DFT results

cubic GdMg2Ag [Fm-3m] by r²SCAN => CIELAB lightness 75, CIELAB a* 3, b* value -4, chroma in the CIE L*a*b* colour space 5
Tm2Zn17 [P63/mmc] by r²SCAN => density of states at the Fermi level 0.24 per eV per atom